DFT results

crystal  symmetry  system  theory  remark  result
amorphous Si₂N₂O substrate exposing 1.7 NH₂, 3.4 OH and 3.4 NH sites per square nanometer  -  reaction N-H* + SiCl4 → N-SiCl3* + HCl, 1.18 nm² slab cell, gas phase at 10 Pa  transition-state theory on r²SCAN+rVV10  this method missed its lab check on sticking probabilities; its edge-sharing tetrahedra may be unusually reactive; one patch of a glass that a learned potential made; the slab has a lower form  log₁₀ of the Arrhenius prefactor for the surface reaction starting from the adsorbed state, in s⁻¹, at 250 °C 10.8; log10 of the rate constant from the adsorbed state in s⁻¹ at 250 °C 6.4
InGaZnO₄ (amorphous, quench rate = 270 K/ps)  -  Zn atom (bonded to 4 O; 3.99 Å from the defect) at an O vacancy holding two H (charge 0; as two H on metals; the missing O was bonded to 1 In, 1 Ga and 2 Zn; nearest metals Ga at 1.9 Å, Zn at 2.1 Å, Zn at 3.1 Å, In at 3.3 Å and In at 3.4 Å)  r2SCAN  not checked against measurements; a learned potential made the glass; includes a lasting rearrangement of the glass; with the core hole its sign may differ  initial-state Zn 1s core-level binding energy shift relative to the Zn average in the defect-free film -0.07 eV; Zn 1s BE shift (initial state only, same atom, defective minus pristine) 0.04 eV
zinc blende Al0.83Sc0.17N with Ga on 50% of the cation sites  -  stress-free, one quasi-random Ga24Al16Sc8N48 cell  r²SCAN+rVV10  -  mean Bader charge on Ga atoms 1.63 e; mean Bader charge on Sc atoms 1.88 e; mean Bader charge on Al atoms 2.49 e; mean Bader charge on N atoms -1.96 e
initially bare wurtzite ZnO(10-10) with 6.0 O per 100 Å² replaced by S  -  reaction O(surface) + 1/2 S2(g) → S(surface) + 1/2 O2(g), surface unit cell of 1.34 nm²  HSE06//r²SCAN+rVV10  not checked against measurements  coverage-averaged reaction energy, 0 → this coverage 0.70 eV
clean Rh(111)  -  surface Rh atom (bonded to 9 Rh, and to In of the adsorbate; level with the adsorbate-free surface's top heavy atom; one of 3 alike) beside reacted InCl3 (split into ClIn (on Rh) and 2 × Cl (on Rh)), adsorption density 1.01 nm⁻²  RPBE ΔSCF on r²SCAN+rVV10 geometries  its lab check passed, but had no case like this; other products may be lower  Rh 3d5/2 XPS peak position on a Fermi-referenced binding-energy scale calibrated with one measured line 306.82 eV; Rh 3d5/2 core-level shift with respect to the substrate line -0.40 eV
monoclinic zirconia  P2₁/c  Se(O) defect, q = 0, 3-fold coordinated O site, host O–Zr bond lengths 2.05–2.16 Å  r2SCAN  such values missed their lab check  initial-state chemical shift of the oxygen 1s binding energy, referenced to the perfect lattice, for the atom with the higher value of 2 distinct kinds lying 3.0 Å from the centre of the defect 0.03 eV; initial-state O 1s core-level binding-energy shift relative to the perfect crystal (single atom 3.2 Å from the defect center, lower value of the 2 inequivalent sites at that distance) 0.04 eV; initial-state chemical shift of the oxygen 1s binding energy, referenced to the perfect lattice, for the atom with the higher value of 2 distinct kinds lying 3.2 Å from the centre of the defect 0.15 eV; O 1s E_B(defective) − E_B(pristine) in the initial-state picture for an atom 3.9 Å from the defect centre 0.17 eV; O 1s E_B(defective) − E_B(pristine) in the initial-state picture for an atom 4.1 Å from the defect centre 0.17 eV; O 1s E_B(defective) − E_B(pristine) in the initial-state picture for an atom 4.4 Å from the defect centre 0.28 eV
tetragonal hafnium silicate  I4₁/amd  Sn(Si) defect  r2SCAN  this charge state isn't settled  r_min(Sn–O), charge state q = +1 1.85 angstrom; off-centre displacement of the Sn atom at charge +1 0.34 angstrom
aqueous-phase scission of the germanium–silicon bond in GeH(SiH₃)(OH)-SiH₃ (a molecular model for SiGe) by the HF₂⁻ ion  -  3 additional explicit waters, etchant concentration 1 mol/L, direct mechanism with no adduct formation, alternative to the lowest-energy path located  ωB97M-V/C-PCM//B3LYP-D4  this method missed its lab check; ωB97M-V's barriers for Ge and SiGe are far above those from measured etch rates  free energy of activation ΔG_act (25 °C, max. rise from reactants or any prior minimum) 144.6 kJ/mol
orthorhombic Pca2_1 ZrO₂:Al (6.25% of cation sites) with compensating vacancies on 1.56% and additional uncompensated vacancies on 3.12% of the O sites  -  0 GPa, Zr₃₀Al₂O₆₁ quasirandom supercell, single configuration, single domain, 1-axis on the long axis, 3-axis on the polarization vector as defined from cubic fluorite  r2SCAN  not checked against measurements  piezoelectric modulus d33 -1.7 pm/V; piezoelectric modulus d31 -1.0 pm/V; piezoelectric modulus d32 -2.3 pm/V; piezoelectric modulus d15 -1.9 pm/V; piezoelectric modulus d24 15.6 pm/V; film piezoelectric modulus d33,f under substrate clamping, along c -2.74 pm/V
vacuum-separated Hf₀.₅Zr₀.₅O₂ (101) slab containing 7 cation planes and constructed from the non-centrosymmetric orthorhombic structure (space group Pca2_1)  -  polar axis along c, alternating Hf and Zr planes, clean surfaces  r²SCAN+rVV10  not checked against measurements  cation Bader charge averaged over cation layer 1 (layer 1 at the positive polar face) 2.57 e; cation Bader charge averaged over cation layer 2 (layer 1 at the positive polar face) 2.65 e; cation Bader charge averaged over cation layer 3 (layer 1 at the positive polar face) 2.67 e; cation Bader charge averaged over cation layer 4 (layer 1 at the positive polar face) 2.67 e; cation Bader charge averaged over cation layer 5 (layer 1 at the positive polar face) 2.68 e; cation Bader charge averaged over cation layer 6 (layer 1 at the positive polar face) 2.66 e
an isolated pair of neutral N and V atoms  -  lowest electronic state found, relative to the separate atoms  scalar-relativistic MP2  not checked against measurements  pair interaction energy at an interatomic distance of 0.8 Å 58.10 eV; pair interaction energy at an interatomic distance of 0.9 Å 30.10 eV; pair interaction energy at an interatomic distance of 1 Å 14.42 eV; pair interaction energy at an interatomic distance of 1.1 Å 5.323 eV; pair interaction energy at an interatomic distance of 1.2 Å -0.150 eV; pair interaction energy at an interatomic distance of 1.3 Å -3.409 eV
amorphous phase of In-Ga-Zn-O with 1:1:4 cation stoichiometry  -  In atom (neighbours O at 2.06, 2.06, 2.07, 2.08 and 2.58 Å; nearest metal Zn at 3.00 Å; 3.68 Å from the defect) at an O vacancy holding two H (charge +1; as two H on metals; the missing O was bonded to 1 In and 3 Zn; nearest metals Zn at 1.8 Å, Zn at 1.9 Å, Zn at 2.1 Å, In at 2.6 Å and Ga at 3.2 Å)  LAK on r²SCAN geometries  a learned potential made the glass; this form is never the stable one in HSE06  N_s↑ − N_s↓ in the atom's PAW sphere -0.001 electrons; p-orbital spin population in the atom's PAW sphere 0.000 electrons; d spin density integrated over the atom's PAW sphere 0.001 electrons